1. wurtzite cadmium selenide, substitutional K impurity at the Cd site: DD-RSH-CAM shortest K–Se bond length, q = +1 3.02 Å, K off-site displacement, q = +1 2.07 Å, shortest K–Se bond length, q = -1 2.99 Å, K off-site displacement, q = -1 0.62 Å